Computed values

Calculations on silicon replacing tin (Si<sub>Sn</sub>) in strontium orthostannate (Sr<sub>2</sub>SnO<sub>4</sub>) (P4<sub>2</sub>/ncm) (substituted fraction x = 1/4) with DFT-HSE06 yield a unit-cell edge length a of 5.552 Å, a unit-cell parameter c of 12.70 Å, a doped-site bond distance d<sub>avg</sub>, averaged over the 6 nearest neighbours of 1.832 Å and a change in cell volume per atom of -5.747 %.

Calculations on YGa<sub>4</sub>ScN<sub>6</sub> (yttrium gallium scandium nitride) (C2/m) with DFT-r2SCAN (remark: doubtful: the cell and its end members may not have kept one structure) yield an excess enthalpy over a mechanical mixture of C2/m Y<sub>5</sub>ScN<sub>6</sub> and C2/m Ga<sub>5</sub>ScN<sub>6</sub> of 70.48 meV/atom.